Computed values

According to HSE, TiPt2Al in P4/mmm (-1% biaxial strain in the (001) plane) has a calculated bandgap of 0.00 eV.

At the BEEF-vdW level, MnCu4S5 in I-4 ((001) plane strained biaxially by -2%) (remark: doubtful: the smearing may have much effect on the result) shows a net spin moment of 0.11 μ_B/atom.